crystal; system; method; remark; work function [eV]
Mo2ReS3Se3; sheet, +1.5% biaxial strain in its plane; PBEsol; doubtful; 4.10
MoSe4Ta; 2D sheet, -1% uniaxial strain in its plane, at right angles to a shortest lattice vector; r2SCAN; -; 5.60
Zr2HfSnTe8; sheet, +1.6% biaxial strain in its plane; PBE; -; 5.32
GeBiInTe4; sheet, +2.4% uniaxial strain along a shortest lattice vector, other dimensions held; PBEsol; doubtful; 5.27
Nb2S3Se; 2D sheet; PBE; doubtful; 5.96
Te2V; 2D sheet; PBEsol; -; 5.07
TiBr3; sheet, +1.5% biaxial strain in its plane; LDA; -; 5.01
CrSn2Te6W; 2D sheet; PBE; -; 4.49
PTe2TiZr; 2D sheet, +2.4% uniaxial strain in its plane, at right angles to a shortest lattice vector; PBEsol; -; 5.07
Sn2CrMoTe6; sheet, on the lattice of Ge2CrMoTe6; PBE; -; 4.75
Mn2P2S3Te3; sheet, +4% biaxial strain in its plane; PBEsol; doubtful; 5.02
S2W; 2D sheet, -2% biaxial strain in its plane; PBE; -; 5.48